DFT results

MACE-MPA-0 (machine-learned potential) run on La2Pd2In (space group P4/mbm) finished: formation energy = -0.85 eV/atom